Calculated properties

crystal	symmetry	case	theory	calculated lowest direct bandgap [eV]	observed
hexagonal cadmium(II) selenide	-	+1% biaxial strain in the (10-10) plane	B1WC	1.378	unstrained CdSe (hexagonal, P63mc): band gap = 1.74 eV
Mg7S2Se3Te2	R3m	+2% biaxial strain in the (0001) plane, other dimensions held	vdW-DF-cx	1.543	-
Na₂H₆GeO₆	No. 148	-	PBEsol	4.311	-
AuGaSe₂	No. 122	on the lattice of AgGaSe2	HSE06	0.195	-
BaCaBeSb2	Cmc21	at 1.5 GPa	r2SCAN	0.547	-
Li₄AuCl₃	No. 221	-	PBEsol0	4.956	-
half-Heusler TiPtGe	F-43m	+3% biaxial strain in the (110) plane, other dimensions held	SCAN+rVV10	1.836	-
Sn7GeAs8Se8	P2	-	r2SCAN+rVV10	1.675	-